Computed values

r2SCAN+SOC predicts that orthorhombic Zn4GaSi (No. 47) has a density of states within about 0.2 eV of the Fermi level of 0.295 states/eV per atom.
HISS gives CSiGe2 (Pmm2) a density of states within about 0.2 eV of the Fermi level of 0.179 states/eV per atom and a mean Fermi velocity of 11.11 10⁵ m/s.
PBEsol+SOC predicts that hexagonal Pt2B (No. 194) has a density of states within about 0.2 eV of the Fermi level of 0.575 states/eV per atom.
BEEF-vdW predicts that Nb3W2Al (P4/mmm) (on the lattice of V3W2Al) has a density of states within about 0.2 eV of the Fermi level of 0.569 states/eV per atom.
DFT-r2SCAN predicts that ThCr2Si2-type SrCo2Si2 (under biaxial strain of -1% in the (001) plane) has a density of states within about 0.2 eV of the Fermi level of 0.307 states/eV per atom, an energy relative to the unstrained cell of 2.313 meV/atom and a mean in-plane stress, positive in tension of -2.164 GPa.
N12 gives cubic Sr2Rh (No. 225) a density of states within about 0.2 eV of the Fermi level of 0.948 states/eV per atom and a mean Fermi velocity of 3.344 10⁵ m/s.
TPSS gives Si4C3Ge (P-43m) a density of states within about 0.2 eV of the Fermi level of 0.139 states/eV per atom.
DFT-PBEsol gives tetragonal EuFeCoP2 (No. 119) a density of states within about 0.2 eV of the Fermi level of 0.768 states/eV per atom, a spin polarisation near the Fermi level of 33.49 % and a largest spin moment on one atom of 6.665 μB.
HSE03 gives tetragonal MgMnCo2 (No. 123) (under biaxial strain of -2.25% in the (001) plane) (remark: doubtful: it relaxed to a cell whose proportions differ from the given one's by over 8%) a density of states within about 0.2 eV of the Fermi level of 0.490 states/eV per atom, a spin polarisation near the Fermi level of -38.97 %, a largest spin moment on one atom of 4.071 μB, an energy relative to the unstrained cell of 5.154 meV/atom and a mean in-plane stress, positive in tension of -2.357 GPa.
DFT-PBEsol predicts that hexagonal CoNiP (No. 189) (using the RhNiP cell parameters) has a density of states within about 0.2 eV of the Fermi level of 0.751 states/eV per atom, a spin polarisation near the Fermi level of -19.44 % and a largest spin moment on one atom of 0.108 μB.
DFT (LDA) gives tetragonal HfMoN (No. 129) a density of states within about 0.2 eV of the Fermi level of 0.393 states/eV per atom.
DFT-PBEsol gives L12 Pt3Al (under biaxial strain of -1.6% in the (110) plane) a density of states within about 0.2 eV of the Fermi level of 0.634 states/eV per atom, a mean Fermi velocity of 3.918 10⁵ m/s, an energy relative to the unstrained cell of 10.37 meV/atom and a mean in-plane stress, positive in tension of -7.179 GPa.